Computed values

We ran r2SCAN+rVV10 on C7H5AgN4 [P21/c, #14] and found that its mean atoms-in-molecules (AIM) charge on Ag is 0.65 e, its mean atoms-in-molecules (AIM) charge on C is 0.12 e, its mean atoms-in-molecules (AIM) charge on N is -0.45 e and its mean atoms-in-molecules (AIM) charge on H is 0.06 e. When MnS2 [Fd-3m] is calculated with r2SCAN, the net spin moment is 1.00 μB/atom. When Ba6O5Se [C2/m, #12] is calculated with r2SCAN shifted to the HSE06 gap, the refractive index n for 589 nm light polarised at 16° to the c axis is 2.07, the n (E ∥ b, λ = 589 nm) is 2.08 and the index of refraction at 36° to the a-axis for a wavelength of 589 nm is 2.08. When C6H18Cl4P2Re [P21/c] is calculated with r2SCAN+rVV10 shifted to the HSE06 gap, the long-wavelength index of refraction is 1.81, the electronic contribution to the dielectric constant is 3.27, the real part of the complex refractive index at 589 nm is 1.86, the birefringence Δn at long wavelengths is 0.032, the birefringence (λ = 589 nm) is 0.046 and the V-number is 16. We ran r2SCAN on CaF6NaPu [P3, #143] and found that its electron DOS mass mde is 33 m0, its effective conduction band density of states (300 K) is 4.8e+21 cm⁻³, its energy offset of the next same-spin conduction band is 0.06 eV, its hole DOS mass mdh is 34 m0, its VB effective density of states at 300 K is 5e+21 cm⁻³ and its E(VB) − E(VB−1) in the spin channel of the valence-band maximum is 0.17 eV. We ran r2SCAN+rVV10 shifted to the HSE06 gap on AuBi5Sr8 [I-4, #82] and found that its long-wavelength index of refraction is 3.41, its electronic contribution to the dielectric constant is 11.6, its real part of the complex refractive index at 589 nm is 3.34, its birefringence Δn at long wavelengths is 0.135, its birefringence (λ = 589 nm) is 0.368 and its photon energy hν at the 1 per micron onset of direct absorption is 1.20 eV. We ran r2SCAN on As4Ta5 [I4/m, #87] and found that its Ta 5d partial density of states at the Fermi level per eV per Ta atom is 0.41, its As 4s partial density of states at the Fermi level per eV per As atom is 0.008 and its As 4p partial density of states at the Fermi level per eV per As atom is 0.11. When C12H10BiI3N2 [P-1, #2] is calculated with r2SCAN+rVV10, the energy offset between the first and second valence bands is 0.02 eV. When Ca8La [I4/mmm, #139] is calculated with r2SCAN, the bulk elastic modulus is 19 GPa. We ran r2SCAN + SOC on Cs3Rb3Zn2O5 [Cm] and found that its valence-band spin splitting Δv is 0.00 meV and its spin splitting of the conduction band is 0.00 meV. We ran r2SCAN+rVV10 on F3OV [P21/c, #14] and found that its O NQCC (absolute value) is 1.11 MHz and its highest zero-field quadrupole resonance frequency of the O nuclei is 0.309 MHz. We ran r2SCAN+U on MnH2CPO6 [C2/m, #12] and found that its bulk modulus divided by modulus of rigidity is 3.45, its compressional wave velocity is 5.40 km s⁻¹, its transverse sound velocity is 2.47 km s⁻¹, its average acoustic velocity is 2.78 km s⁻¹, its Debye temperature is 378 K and its minimum lattice thermal conductivity is 1.2 W/(m·K). When C13H7ClF3NO2S [P-1, #2] is calculated with HSE06, the calculated direct band gap is 3.02 eV and the calculated band-gap energy (incl. SOC) is 2.95 eV. When Br6Na2TiTl [P1, #1] is calculated with r2SCAN+U+rVV10, the number of electrons in occupied 6s states per Tl atom is 1.9, the mean energy of the filled thallium 6s states measured from the valence band edge is -4.00 eV, the number of electrons in occupied 6p states per Tl atom is 0.8, the number of electrons in occupied 3d states per Ti atom is 2.4, the mean energy of the filled titanium 3d states measured from the valence band edge is -2.14 eV and the number of electrons in occupied 4p states per Br atom is 5.5. When C15H12N2O2 [P21, #4] is calculated with r2SCAN+rVV10, the mean atoms-in-molecules (AIM) charge on C is 0.22 e, the mean atoms-in-molecules (AIM) charge on H is 0.07 e, the mean atoms-in-molecules (AIM) charge on O is -1.19 e and the mean atoms-in-molecules (AIM) charge on N is -0.83 e. We ran r2SCAN + SOC on C14H14O3 [P21, #4] and found that its valence-band spin splitting Δv is 0.00 meV and its spin splitting of the conduction band is 0.00 meV.